Simulation summary

Compound, Space group, Case, Theory, Mean atomic volume [A^3/atom]
IrMoSi4Ti2, "Pm, monoclinic", -3% (001) biaxial strain, PBE, 14.2
As3O8Y, "Cm, monoclinic", -, PBEsol, 11.0